Simulation summary

## SiS2, sheet, two layers, parallel, S over S
DFT (LDA) results
calculated band gap: 1.22 eV